First-principles data

According to TM, YVO4 in Cmcm has an energy difference ΔE with respect to the I41/amd phase of 114.3 meV atom⁻¹. At the PBEsol+D3(BJ) level, SrSi2 in R-3m (remark: doubtful: it includes the strain energy of another functional's geometry) shows an energy difference ΔE with respect to the I41/amd phase of 51.92 meV atom⁻¹.